Compound & Method & Remark & κ$_{total}$(100 K) [W/(m·K)] & κ$_{total}$(150 K) [W/(m·K)] & κ$_{total}$(200 K) [W/(m·K)] & κ$_{total}$(250 K) [W/(m·K)] & κ$_{total}$(400 K) [W/(m·K)] & κ$_{total}$(500 K) [W/(m·K)] \\
\hline
amorphous Ti-P-Al (18 at.% P and 17 at.% Al, balance Ti) & DFT-r2SCAN & a learned potential made the glass; this method failed its lab check & 1.70 & 2.43 & 3.08 & 3.71 & 5.55 & 6.78 \\